First-principles data

formula; space group; experimental value; functional; remark; formation energy [eV atom⁻¹]
hexagonal WN; P63/mmc, hexagonal; WN (δ, WC-type, P-6m2): formation enthalpy -24.5 kJ/mol, or -0.127 eV/atom (298 K); PBE; -; 0.17
cubic ZnMgK2F6; Fm-3m, cubic; -; LDA; -; -3.15
tetragonal TaHfCN; P4/mmm, tetragonal; -; SCAN; doubtful: it includes the strain energy of another functional's geometry; -1.24
hexagonal AlBaSi; P-6m2, hexagonal; -; PBE+D3(BJ); -; -0.39